DFT results

Sr6Se2Te3S (space group Cm)
functional: DFT-LDA
remark: doubtful: it includes the strain energy of another functional's geometry
alloy formation enthalpy from the P-3m1 parent compounds Sr3SeTe2 and Sr3SeS2: 18.59 meV per atom